Computed values

crystal, case, functional, remark, d_min(Mn-Mn) [angstrom], shortest Mn–Cu interatomic distance [angstrom], Bader charge of the Mn solute [e], solute-induced expansion normal to the boundary (relative to the clean boundary) [angstrom], local magnetic moment on the Mn solute [μB]
Mn at the Σ27 (115)[1-10] symmetric tilt grain boundary in fcc Cu, "substituting for Cu, 3.01 solute atoms per nm²", r2SCAN meta-GGA, may depend on the cell's size, 2.53, 2.61, 0.57, 0.06, 3.95